{"compound": "RbMgAgTe2", "space_group": "#119", "system": "-1% uniaxial strain along [001]", "method": "DFT (PBEsol)", "remark": "doubtful: two programs disagree under PBEsol", "optical birefringence (extraordinary minus ordinary)": -0.110}
{"compound": "B4CO4", "space_group": "#82", "method": "DFT (PBEsol)", "optical birefringence (extraordinary minus ordinary)": 0.011}
{"compound": "ordered Ge2.5Si0.5N4", "space_group": "#166", "method": "DFT (PBEsol)", "optical birefringence (extraordinary minus ordinary)": -0.020}
{"compound": "ordered Na2Se0.75S0.25", "space_group": "#221", "method": "DFT (PBEsol)", "optical birefringence (extraordinary minus ordinary)": 0.000}